First-principles data

[r2SCAN] Nb2O5 in Pnma: median photon energy hν for optical transitions = 7.468 eV
[HLE17] NaYbF3 in Pm-3m (remark: 4f levels left out): median photon energy hν for optical transitions = 16.22 eV
[LDA] 2H-WTe2, at 1 GPa: median photon energy hν for optical transitions = 3.305 eV
[MGGAC] Al4CO4 in Cmc21, +2.25% [010]/[100] shear strain: median photon energy hν for optical transitions = 10.38 eV
[r2SCAN] MgHf2O5 in Cmcm, on the lattice of MgNb2O5: median photon energy hν for optical transitions = 10.16 eV
[r2SCAN] AgVO3 in C2/m, cell parameters taken from AgTaO3: median photon energy hν for optical transitions = 4.953 eV
[r2SCAN] SrBPO5 in P3221, cell parameters taken from BaBPO5: median photon energy hν for optical transitions = 13.46 eV
[PBEsol] ZnO in P3m1 (remark: doubtful: two programs disagree under PBEsol): median photon energy hν for optical transitions = 5.696 eV